1. Si: silicon with 2 C, 1 N and 1 H added, and 1 Si removed, structure e2b43f: DFT-r2SCAN energy change from the start -0.73 eV
2. HfO2: polar orthorhombic HfO2 with 1 N added and 3 O removed, in charge state −1, structure 8e328f: DFT-r2SCAN energy change from the start -0.37 eV